Relaxed structures from a DFT study of interstitial Mn at the 90° Shockley partial in Si (Fd-3m)

They can include metastable forms and reference structures, such as a clean host or a free molecule. Learned potentials proposed many of the starting structures, and made any amorphous part.

The defect in the dipole's cell (MnSi576, charge +1, net moment 4 μB), relaxed in r2SCAN:
577
Lattice="18.8433 -18.9121 -0.0004 21.0148 18.9121 -0.0003 0 0 15.3992" pbc="T T T"
Si 16.462 -12.983 0.045
Si 23.084 -12.99 0.044
Si 18.677 -12.197 0.039
Si 25.257 -12.157 0.036
Si 11.932 -9.841 0.03
Si 9.705 -5.785 0.046
Si 30.721 3.429 0.024
Si 30.716 5.831 0.023
Si 32.954 6.674 0.044
Si 26.253 9.062 -0.001
Si 28.492 9.863 0.029
Si 15.17 12.171 0.037
Si 21.755 12.212 0.041
Si 17.345 12.997 0.043
Si 23.97 13 0.049
Si 21.011 -16.15 0.103
Si 16.569 -15.342 0.09
Si 7.474 -6.651 0.051
Si 9.695 -3.369 0.068
Si 31.78 -2.891 0.123
Si 5.068 -2.747 0.11
Si 35.375 2.763 0.096
Si 8.648 2.898 0.128
Si 4.343 3.57 0.103
Si 17.252 15.348 0.094
Si 23.872 15.359 0.094
Si 19.427 16.16 0.101
Si 37.978 -0.393 0.181
Si 2.486 0.405 0.195
Si 35.733 0.413 0.227
Si 4.742 -0.391 0.263
Si 31.368 -0.6 0.481
Si 9.09 0.62 0.533
Si 29.067 -0.617 1.435
Si 11.359 0.629 1.423
Si 15.741 -0.394 1.688
Si 22.402 -0.386 1.749
Si 24.662 0.412 1.675
Si 26.372 -5.923 1.844
Si 26.433 -3.582 1.804
Si 13.147 -3.471 1.822
Si 19.894 -3.541 1.823
Si 28.654 -2.9 1.809
Si 15.447 -2.74 1.817
Si 22.129 -2.736 1.812
Si 18.003 0.397 1.75
Si 18.283 2.746 1.812
Si 24.963 2.755 1.814
Si 11.776 2.911 1.783
Si 27.263 3.49 1.806
Si 13.99 3.597 1.8
Si 20.519 3.552 1.824
Si 14.052 5.936 1.841
Si 15.295 -9.834 1.927
Si 21.947 -9.842 1.917
Si 28.52 -9.797 1.865
Si 17.527 -9.052 1.916
Si 24.144 -9.036 1.906
Si 30.737 -6.783 1.863
Si 17.557 -6.689 1.873
Si 24.164 -6.691 1.865
Si 13.084 -5.852 1.878
Si 19.79 -5.9 1.865
Si 31.986 2.707 1.94
Si 20.628 5.911 1.865
Si 27.332 5.87 1.875
Si 29.588 6.638 1.941
Si 16.258 6.705 1.864
Si 22.861 6.703 1.873
Si 9.687 6.799 1.859
Si 16.281 9.049 1.906
Si 22.897 9.066 1.917
Si 11.904 9.811 1.866
Si 25.128 9.85 1.929
Si 18.477 9.854 1.917
Si 17.702 -16.14 2.024
Si 19.898 -15.346 2.02
Si 13.098 -13.009 1.976
Si 19.789 -12.991 1.971
Si 15.326 -12.204 1.965
Si 21.986 -12.196 1.963
Si 10.814 -9.022 1.956
Si 10.826 -6.617 1.959
Si 32.918 -5.979 1.969
Si 6.318 -5.884 1.982
Si 32.862 -3.643 2.037
Si 6.245 -3.512 2.022
Si 35.004 -2.778 2.034
Si 8.466 -2.647 2.03
Si 5.44 2.769 2.038
Si 34.218 3.532 2.017
Si 7.568 3.662 2.041
Si 7.508 5.993 1.967
Si 29.608 9.043 1.956
Si 18.443 12.207 1.963
Si 25.106 12.22 1.969
Si 20.641 13.003 1.972
Si 20.538 15.358 2.021
Si 22.735 16.153 2.027
Si 1.418 -0.399 2.114
Si 39.026 0.413 2.111
Si 34.741 -0.423 2.193
Si 32.517 0.345 2.24
Si 5.808 0.423 2.212
Si 8.087 -0.31 2.393
Mn 30.336 0.917 3.056
Si 12.373 -0.303 3.417
Si 27.935 0.293 3.527
Si 25.665 -0.424 3.597
Si 14.666 0.407 3.588
Si 16.548 -3.538 3.748
Si 23.182 -3.54 3.743
Si 18.81 -2.75 3.745
Si 25.407 -2.768 3.725
Si 12.024 -2.645 3.739
Si 19.077 -0.399 3.681
Si 21.332 0.411 3.683
Si 28.349 2.664 3.742
Si 14.996 2.75 3.717
Si 21.605 2.761 3.745
Si 17.218 3.541 3.741
Si 23.866 3.552 3.748
Si 10.773 3.759 3.734
Si 18.637 -9.841 3.846
Si 25.223 -9.826 3.836
Si 20.851 -9.05 3.837
Si 27.42 -9.053 3.792
Si 14.168 -9.049 3.848
Si 14.195 -6.667 3.807
Si 20.877 -6.693 3.795
Si 27.419 -6.734 3.775
Si 29.639 -6.061 3.779
Si 16.45 -5.902 3.794
Si 23.091 -5.895 3.785
Si 29.639 -3.756 3.758
Si 17.323 5.897 3.783
Si 23.967 5.914 3.794
Si 10.779 6.064 3.772
Si 12.998 6.741 3.771
Si 19.537 6.701 3.794
Si 26.221 6.679 3.807
Si 13.001 9.061 3.792
Si 19.57 9.059 3.837
Si 26.254 9.06 3.849
Si 15.198 9.835 3.836
Si 21.785 9.852 3.847
Si 16.566 -15.344 3.942
Si 16.459 -12.985 3.898
Si 23.083 -12.992 3.894
Si 18.674 -12.2 3.89
Si 25.255 -12.159 3.886
Si 11.927 -9.848 3.88
Si 7.474 -6.652 3.901
Si 9.705 -5.786 3.897
Si 9.695 -3.369 3.918
Si 30.762 3.387 3.909
Si 30.711 5.815 3.877
Si 32.955 6.661 3.897
Si 28.492 9.861 3.881
Si 15.17 12.17 3.888
Si 21.755 12.212 3.891
Si 17.345 12.998 3.896
Si 23.969 13 3.899
Si 23.872 15.359 3.945
Si 21.01 -16.151 3.954
Si 31.774 -2.92 3.984
Si 5.068 -2.747 3.96
Si 37.967 -0.393 4.048
Si 2.485 0.404 4.046
Si 35.371 2.759 3.964
Si 8.648 2.898 3.978
Si 4.342 3.569 3.952
Si 17.251 15.349 3.958
Si 19.426 16.161 3.955
Si 4.742 -0.391 4.112
Si 35.715 0.409 4.129
Si 9.091 0.62 4.383
Si 31.305 -0.686 4.497
Si 11.36 0.629 5.272
Si 29.023 -0.642 5.371
Si 15.741 -0.395 5.537
Si 22.396 -0.388 5.606
Si 18.003 0.397 5.6
Si 24.653 0.409 5.564
Si 11.776 2.911 5.633
Si 13.99 3.597 5.65
Si 28.519 -9.798 5.715
Si 30.737 -6.79 5.715
Si 17.556 -6.691 5.724
Si 24.152 -6.703 5.717
Si 13.084 -5.853 5.728
Si 19.789 -5.901 5.716
Si 26.357 -5.942 5.697
Si 26.405 -3.608 5.664
Si 13.147 -3.472 5.672
Si 19.893 -3.542 5.675
Si 28.611 -2.927 5.653
Si 15.447 -2.74 5.666
Si 22.129 -2.738 5.668
Si 18.283 2.745 5.662
Si 24.966 2.753 5.668
Si 27.268 3.488 5.701
Si 20.519 3.552 5.674
Si 14.052 5.936 5.691
Si 20.628 5.911 5.714
Si 27.335 5.868 5.728
Si 16.258 6.704 5.713
Si 22.86 6.703 5.724
Si 9.686 6.798 5.709
Si 11.903 9.806 5.716
Si 13.094 -13.013 5.832
Si 19.786 -12.993 5.821
Si 15.321 -12.206 5.817
Si 21.983 -12.2 5.813
Si 15.294 -9.836 5.779
Si 21.942 -9.847 5.767
Si 17.526 -9.053 5.766
Si 10.815 -9.024 5.807
Si 24.138 -9.045 5.757
Si 10.827 -6.619 5.809
Si 32.917 -5.988 5.821
Si 6.318 -5.884 5.832
Si 7.507 5.992 5.817
Si 29.594 6.626 5.807
Si 16.281 9.048 5.756
Si 29.611 9.035 5.803
Si 22.897 9.066 5.767
Si 25.128 9.85 5.779
Si 18.477 9.853 5.767
Si 18.443 12.207 5.815
Si 25.106 12.22 5.818
Si 20.64 13.003 5.822
Si 17.7 -16.141 5.877
Si 19.896 -15.348 5.87
Si 32.863 -3.657 5.9
Si 6.245 -3.512 5.872
Si 34.991 -2.762 5.889
Si 8.466 -2.647 5.879
Si 31.976 2.659 5.886
Si 5.439 2.769 5.888
Si 34.194 3.529 5.873
Si 7.568 3.661 5.891
Si 20.538 15.358 5.873
Si 22.734 16.153 5.878
Si 1.419 -0.399 5.966
Si 39.028 0.412 5.968
Si 34.626 -0.417 6.06
Si 5.807 0.423 6.061
Si 8.087 -0.31 6.242
Si 32.349 0.326 6.276
Si 12.374 -0.303 7.267
Si 28.007 0.318 7.317
Si 14.667 0.407 7.438
Si 19.075 -0.399 7.533
Si 25.727 -0.402 7.461
Si 21.328 0.411 7.539
Si 27.42 -9.053 7.643
Si 20.879 -6.691 7.646
Si 27.421 -6.734 7.626
Si 29.64 -6.057 7.628
Si 16.45 -5.901 7.644
Si 23.093 -5.89 7.637
Si 29.643 -3.753 7.596
Si 16.548 -3.538 7.598
Si 23.19 -3.534 7.598
Si 18.809 -2.75 7.597
Si 25.41 -2.746 7.579
Si 12.024 -2.645 7.589
Si 28.397 2.654 7.605
Si 14.996 2.751 7.567
Si 21.604 2.761 7.595
Si 17.219 3.541 7.591
Si 23.866 3.551 7.601
Si 10.774 3.758 7.583
Si 17.322 5.897 7.633
Si 23.967 5.914 7.644
Si 10.779 6.063 7.622
Si 12.998 6.74 7.621
Si 19.537 6.7 7.644
Si 13.001 9.059 7.643
Si 16.457 -12.987 7.748
Si 23.083 -12.992 7.745
Si 18.672 -12.201 7.74
Si 25.255 -12.159 7.736
Si 11.93 -9.846 7.732
Si 18.637 -9.841 7.697
Si 25.223 -9.826 7.687
Si 14.169 -9.046 7.699
Si 20.851 -9.049 7.687
Si 7.475 -6.654 7.749
Si 14.196 -6.665 7.657
Si 9.705 -5.786 7.746
Si 30.719 5.799 7.743
Si 26.221 6.68 7.659
Si 19.57 9.059 7.687
Si 26.254 9.06 7.698
Si 15.198 9.833 7.687
Si 21.785 9.852 7.697
Si 28.494 9.858 7.729
Si 15.17 12.166 7.74
Si 21.754 12.212 7.741
Si 17.342 13.001 7.746
Si 23.969 13 7.749
Si 21.01 -16.151 7.804
Si 16.561 -15.346 7.793
Si 9.696 -3.37 7.767
Si 31.769 -2.883 7.828
Si 5.068 -2.746 7.809
Si 35.365 2.757 7.812
Si 8.648 2.898 7.828
Si 30.727 3.383 7.765
Si 4.342 3.568 7.802
Si 32.95 6.667 7.75
Si 17.246 15.353 7.805
Si 23.872 15.359 7.795
Si 19.421 16.161 7.804
Si 37.95 -0.394 7.894
Si 2.486 0.404 7.897
Si 4.742 -0.391 7.963
Si 35.693 0.401 7.96
Si 31.331 -0.606 8.248
Si 9.092 0.62 8.232
Si 29.06 -0.618 9.145
Si 11.36 0.63 9.121
Si 15.741 -0.394 9.389
Si 24.658 0.408 9.404
Si 26.367 -5.927 9.545
Si 26.428 -3.589 9.508
Si 13.147 -3.471 9.522
Si 19.894 -3.541 9.526
Si 28.642 -2.901 9.494
Si 15.447 -2.739 9.517
Si 22.128 -2.736 9.518
Si 22.401 -0.386 9.458
Si 18.003 0.397 9.453
Si 18.283 2.746 9.512
Si 24.967 2.752 9.519
Si 11.776 2.911 9.482
Si 27.267 3.49 9.529
Si 13.99 3.597 9.5
Si 20.519 3.552 9.524
Si 14.052 5.936 9.542
Si 15.294 -9.836 9.628
Si 21.945 -9.844 9.617
Si 28.519 -9.799 9.565
Si 17.526 -9.053 9.617
Si 24.141 -9.038 9.607
Si 30.737 -6.789 9.563
Si 17.557 -6.69 9.574
Si 24.161 -6.695 9.566
Si 13.084 -5.852 9.577
Si 19.789 -5.9 9.566
Si 20.628 5.911 9.564
Si 27.336 5.869 9.578
Si 16.258 6.704 9.563
Si 22.86 6.703 9.574
Si 9.686 6.797 9.559
Si 16.281 9.047 9.606
Si 22.897 9.066 9.616
Si 11.903 9.807 9.566
Si 18.477 9.854 9.617
Si 25.128 9.85 9.628
Si 17.699 -16.141 9.726
Si 19.896 -15.347 9.72
Si 13.094 -13.013 9.68
Si 19.787 -12.992 9.671
Si 15.32 -12.206 9.666
Si 21.985 -12.198 9.663
Si 10.814 -9.021 9.657
Si 10.827 -6.617 9.659
Si 32.915 -5.982 9.667
Si 6.318 -5.884 9.679
Si 32.856 -3.65 9.737
Si 6.246 -3.512 9.72
Si 34.985 -2.759 9.736
Si 8.467 -2.647 9.728
Si 31.964 2.66 9.723
Si 5.44 2.769 9.738
Si 34.184 3.527 9.719
Si 7.568 3.661 9.74
Si 7.508 5.992 9.667
Si 29.594 6.635 9.653
Si 29.609 9.039 9.655
Si 18.442 12.208 9.664
Si 25.107 12.221 9.667
Si 20.639 13.003 9.672
Si 20.536 15.359 9.721
Si 22.733 16.152 9.727
Si 1.414 -0.4 9.814
Si 39.02 0.411 9.811
Si 34.624 -0.412 9.908
Si 5.81 0.423 9.91
Si 8.089 -0.31 10.091
Si 32.344 0.324 10.094
Si 12.372 -0.303 11.117
Si 28.042 0.319 11.132
Si 25.749 -0.396 11.295
Si 14.665 0.407 11.288
Si 29.649 -3.748 11.442
Si 16.549 -3.537 11.448
Si 23.198 -3.53 11.444
Si 18.809 -2.749 11.447
Si 25.42 -2.739 11.422
Si 12.024 -2.644 11.439
Si 19.078 -0.398 11.384
Si 21.332 0.411 11.388
Si 28.397 2.66 11.44
Si 14.996 2.751 11.416
Si 21.605 2.762 11.446
Si 17.218 3.541 11.441
Si 23.866 3.552 11.448
Si 10.774 3.758 11.433
Si 18.638 -9.839 11.546
Si 25.225 -9.824 11.536
Si 27.421 -9.05 11.492
Si 14.169 -9.044 11.548
Si 20.853 -9.047 11.536
Si 14.197 -6.664 11.507
Si 20.882 -6.689 11.495
Si 27.423 -6.731 11.473
Si 29.642 -6.053 11.476
Si 16.451 -5.9 11.494
Si 23.097 -5.886 11.485
Si 17.322 5.897 11.483
Si 23.967 5.915 11.493
Si 10.779 6.063 11.472
Si 12.998 6.741 11.472
Si 19.536 6.701 11.493
Si 26.221 6.683 11.506
Si 13.001 9.062 11.494
Si 19.571 9.058 11.536
Si 26.254 9.063 11.548
Si 15.197 9.835 11.536
Si 21.785 9.852 11.546
Si 16.561 -15.345 11.641
Si 16.459 -12.986 11.596
Si 23.084 -12.991 11.594
Si 18.674 -12.199 11.589
Si 25.256 -12.158 11.586
Si 11.93 -9.843 11.58
Si 7.474 -6.649 11.599
Si 9.705 -5.784 11.595
Si 9.695 -3.369 11.617
Si 30.726 3.391 11.603
Si 30.719 5.806 11.588
Si 32.95 6.67 11.597
Si 28.491 9.867 11.576
Si 15.169 12.169 11.585
Si 21.755 12.212 11.589
Si 17.342 13.001 11.594
Si 23.97 12.999 11.598
Si 17.243 15.353 11.65
Si 23.873 15.359 11.643
Si 21.011 -16.151 11.652
Si 31.776 -2.886 11.674
Si 5.069 -2.747 11.658
Si 37.952 -0.393 11.743
Si 2.489 0.405 11.741
Si 35.365 2.76 11.655
Si 8.648 2.898 11.678
Si 4.343 3.569 11.652
Si 19.42 16.161 11.653
Si 4.744 -0.391 11.81
Si 35.695 0.404 11.805
Si 31.331 -0.608 12.069
Si 9.091 0.62 12.083
Si 29.067 -0.615 12.98
Si 11.36 0.629 12.972
Si 15.74 -0.394 13.238
Si 24.679 0.408 13.244
Si 28.645 -2.896 13.339
Si 22.414 -0.385 13.304
Si 18 0.397 13.3
Si 11.776 2.911 13.332
Si 13.99 3.597 13.35
Si 28.52 -9.797 13.414
Si 30.736 -6.784 13.413
Si 17.559 -6.688 13.423
Si 24.163 -6.693 13.415
Si 13.084 -5.851 13.427
Si 19.791 -5.898 13.415
Si 26.369 -5.924 13.393
Si 26.431 -3.586 13.353
Si 13.147 -3.47 13.372
Si 19.898 -3.539 13.375
Si 15.446 -2.739 13.366
Si 22.134 -2.734 13.365
Si 18.282 2.746 13.362
Si 24.97 2.754 13.366
Si 27.269 3.493 13.367
Si 20.518 3.553 13.373
Si 14.052 5.936 13.391
Si 20.628 5.912 13.414
Si 27.336 5.872 13.424
Si 16.258 6.705 13.413
Si 22.86 6.704 13.422
Si 9.686 6.799 13.409
Si 11.902 9.811 13.417
Si 13.097 -13.008 13.526
Si 19.789 -12.99 13.52
Si 15.323 -12.203 13.515
Si 21.987 -12.196 13.512
Si 15.296 -9.833 13.477
Si 21.947 -9.842 13.466
Si 17.528 -9.051 13.466
Si 10.814 -9.019 13.505
Si 24.143 -9.036 13.456
Si 10.827 -6.615 13.508
Si 32.916 -5.983 13.516
Si 6.318 -5.883 13.531
Si 7.508 5.993 13.517
Si 29.59 6.65 13.492
Si 16.281 9.049 13.456
Si 29.607 9.049 13.5
Si 22.897 9.066 13.466
Si 18.477 9.853 13.466
Si 25.128 9.851 13.478
Si 18.443 12.206 13.511
Si 25.106 12.221 13.518
Si 20.641 13.002 13.52
Si 17.704 -16.139 13.571
Si 19.899 -15.345 13.569
Si 32.86 -3.652 13.582
Si 6.245 -3.512 13.571
Si 34.989 -2.759 13.585
Si 8.466 -2.647 13.579
Si 31.965 2.676 13.557
Si 5.44 2.769 13.587
Si 34.188 3.533 13.563
Si 7.568 3.661 13.59
Si 20.539 15.357 13.567
Si 22.735 16.152 13.575
Si 1.424 -0.399 13.659
Si 39.036 0.414 13.651
Si 34.628 -0.412 13.753
Si 5.808 0.423 13.76
Si 8.087 -0.31 13.942
Si 32.349 0.34 13.905
Si 12.373 -0.303 14.967
Si 28.058 0.329 14.974
Si 25.761 -0.397 15.142
Si 14.666 0.407 15.138
Si 19.076 -0.398 15.23
Si 21.331 0.411 15.229
Si 27.422 -9.049 15.341
Si 20.883 -6.688 15.344
Si 27.424 -6.728 15.322
Si 29.642 -6.046 15.328
Si 16.451 -5.899 15.343
Si 23.098 -5.885 15.334
Si 29.647 -3.738 15.293
Si 16.548 -3.537 15.297
Si 23.201 -3.529 15.293
Si 18.809 -2.749 15.294
Si 25.425 -2.739 15.269
Si 12.024 -2.645 15.289
Si 28.402 2.671 15.281
Si 14.996 2.75 15.267
Si 21.603 2.762 15.294
Si 17.218 3.541 15.291
Si 23.864 3.553 15.293
Si 10.773 3.759 15.283
Si 17.322 5.898 15.333
Si 23.967 5.915 15.342
Si 10.779 6.063 15.322
Si 12.998 6.741 15.321
Si 19.537 6.701 15.344
Si 13.001 9.062 15.342
Si 18.64 -9.838 15.396
Si 25.226 -9.823 15.386
Si 14.171 -9.043 15.397
Si 20.854 -9.046 15.386
Si 14.197 -6.663 15.356
Si 26.22 6.681 15.353
Si 19.571 9.059 15.386
Si 15.198 9.836 15.386
Si 21.785 9.852 15.396
